Computed values

Compound & Symmetry & Method & G [GPa] & Young's modulus E [GPa] \\
\hline
tetragonal In2AlAs3 & I-4m2, tetragonal & r2SCAN+rVV10 & 33 & 85 \\
Sc16IrGa6Al9 & Fm-3m & r2SCAN & 39.9 & 103 \\
triclinic Mn4Fe3Ga2 & P-1, triclinic & r2SCAN & 44 & 116 \\
rhombohedral Ca4N2ClF & R-3m, rhombohedral & r2SCAN & 45 & 111 \\